DFT-HSE06 run on Li2MnF3 in P4/mmm finished: mean atomic volume = 11.7 Å³/atom
r²SCANh run on Ge2ReO6 in P-31m, No. 162 finished: mean atomic volume = 9.8 Å³/atom
DFT-HSE06 run on Cr3O5 in C2/c finished: mean atomic volume = 9.8 Å³/atom
DFT-r2SCAN run on CrNb8VO7 in P4/mmm, No. 123 finished: mean atomic volume = 12.6 Å³/atom
HSE06+D3 run on Mn3Te2Cl4 in Pnnm, No. 58 finished: mean atomic volume = 23.8 Å³/atom
DFT (LDA) run on MoGa2As4 in P-6m2, No. 187 finished: mean atomic volume = 20.5 Å³/atom
r²SCAN+rVV10 run on LaAl2PBr6 in P2/c finished: mean atomic volume = 32.5 Å³/atom
DFT-r2SCAN run on MgBe2P2 in P-4m2, No. 115 finished: mean atomic volume = 16.2 Å³/atom
DFT-r2SCAN run on ZnRh2O5 in P6_3/mmc, No. 194 finished: mean atomic volume = 11.9 Å³/atom
r²SCAN+U run on Li5Fe3Ti2O10 in P1, No. 1 finished: mean atomic volume = 9.2 Å³/atom
DFT-r2SCAN run on Ca2PtGeP4 in P1 finished: mean atomic volume = 21.1 Å³/atom
r²SCAN+U run on VO2·H2O in C2/c finished: mean atomic volume = 11.1 Å³/atom
DFT-r2SCAN run on La3Nb2Ge2 in P4/mmm finished: mean atomic volume = 26.1 Å³/atom
DFT-r2SCAN run on MnV11N6H2 in Pm, No. 6 finished: mean atomic volume = 9.4 Å³/atom
DFT-r2SCAN run on ScHf2N in P2/m, No. 10 finished: mean atomic volume = 16.9 Å³/atom
DFT-r2SCAN run on barium yttrium oxide in Fd-3m, No. 227 finished: mean atomic volume = 17.6 Å³/atom
DFT-r2SCAN run on AgHgSiF7 in I2_12_12_1, No. 24 finished: mean atomic volume = 13.3 Å³/atom
r²SCAN+U+rVV10 run on Cr2Ru2O11 in P-1, No. 2 finished: mean atomic volume = 13.1 Å³/atom
DFT-r2SCAN run on Cr7Ge in R-3m, No. 166 finished: mean atomic volume = 13.1 Å³/atom
r²SCAN+rVV10 run on BiB2Se6 in P-1, No. 2 finished: mean atomic volume = 27.8 Å³/atom
DFT-r2SCAN run on ScNi2B in Pnma, No. 62 finished: mean atomic volume = 11.2 Å³/atom
DFT-r2SCAN run on LiPt2Ga in Fm-3m finished: mean atomic volume = 13.5 Å³/atom
DFT-HSE06 run on KSr2OsTc2O9 in I4/mmm, No. 139 finished: mean atomic volume = 12.2 Å³/atom
r²SCAN+rVV10 run on KNa3Cr4Te8 in R-3m finished: mean atomic volume = 26.3 Å³/atom
DFT-r2SCAN run on Fe2Ru2CuGa7 in C2, No. 5 finished: mean atomic volume = 13.7 Å³/atom
DFT-r2SCAN run on Cu2RuO5 in Immm, No. 71 finished: mean atomic volume = 11.3 Å³/atom
DFT-r2SCAN run on AgNbF6 in Fm-3m finished: mean atomic volume = 20.5 Å³/atom
DFT-HSE06 run on K9SrMo5ReO24 in P1 finished: mean atomic volume = 20.4 Å³/atom
vdW-DF-cx run on PtGeS3 in Pnma, No. 62 finished: mean atomic volume = 19.0 Å³/atom
DFT-r2SCAN run on Al3Si in Pmma, No. 51 finished: mean atomic volume = 17.1 Å³/atom
r²SCAN+U run on Cd2NiO3 in P-3m1, No. 164 finished: mean atomic volume = 11.7 Å³/atom
DFT-r2SCAN run on Sr3Tm2Si5 in P21/m finished: mean atomic volume = 24.4 Å³/atom